Computed values

According to r2SCAN+rVV10, C₂₅H₃₂F₆NO₂PRu (P1) has a hole mass 5° off the a-axis of 16 m_0 and a hole mass mh at 15° off the b-axis of 40 m_0.
According to r2SCAN+rVV10, 3R-NbS2 (R3m) has an in-plane (ab) hole effective mass of 2.8 m_0 and a mh* along c of 9.1 m_0.
According to r2SCAN+U, Li₂UPuBr₈ (P2/m) has a hole effective mass along b of 25 m_0.
According to r2SCAN+rVV10, Ba₂H₂Se (P3̄m1) has an in-plane (ab) hole effective mass of 0.64 m_0 and a mh* along c of 1.3 m_0.
According to r²SCAN, Ca₂Zn₇F₁₈ (P1̄) has a hole mass mh at 7° off the b-axis of 6.7 m_0, a hole mass 4° off the ab-plane normal of 12 m_0 and an effective hole mass along a direction tilted 10° from the normal to the b–c plane of 21 m_0.
According to r2SCAN+U, KGdCoO3 (Cmcm) has a mh* along a of 1.3 m_0 and a mh* along c of 1.4 m_0.
At the r²SCAN level, NaZnHf2F11 (C2/m) shows a hole effective mass along b of 1.2 m_0.
According to r²SCAN, BaZn₂O₃ (Immm) has a hole effective mass along b of 0.46 m_0, a mh* along a of 1.9 m_0 and a mh* along c of 6.9 m_0.
According to r²SCAN, Cs3VO(CO3)(O2)2 (Cm) has a hole mass 9° off the ab-plane normal of 16 m_0 and a hole effective mass along b of 32 m_0.
According to r²SCAN, BaTiO3 (C2221) has a hole effective mass along b of 2.3 m_0, a mh* along a of 2.3 m_0 and a mh* along c of 3.5 m_0.
At the r2SCAN+rVV10 level, C₁₀H₁₂N₂O₅ (P2₁) shows a hole effective mass along b of 2.5 m_0, a hole mass 4° off the a-axis of 5.1 m_0 and a hole mass 4° off the ab-plane normal of 25 m_0.
According to r²SCAN, Cu₃Mo₂O₈(OH)₂ (P2₁/c) has an effective hole mass along a direction tilted 20° from the c axis of 4.1 m_0, an effective hole mass along a direction tilted 20° from the normal to the b–c plane of 11 m_0 and a hole effective mass along b of 37 m_0.
At the r2SCAN+rVV10 level, Rb₂Hg₂Te₂S (C2/m) shows a hole effective mass along b of 0.28 m_0, a mh* at 11° from [101̄] of 2.9 m_0 and a mh* at 23° from [101] of 3.5 m_0.
At the r2SCAN+rVV10 level, Cm₂SeCl₄ (C2/c) shows a mh* along c of 0.69 m_0, a hole effective mass along b of 27 m_0 and a mh* normal to the bc plane of 37 m_0.
According to r2SCAN+rVV10, RbTmGeTe₃ (P2₁/m) has a hole effective mass along b of 0.53 m_0, an effective mass of holes in the [101] direction of 0.93 m_0 and a mh* at 14° from [101̄] of 40 m_0.
At the r2SCAN+rVV10 level, K₂CrP₂S₇ (C2/m) shows a hole effective mass along b of 0.88 m_0 and a hole mass 4° off the ab-plane normal of 9.5 m_0.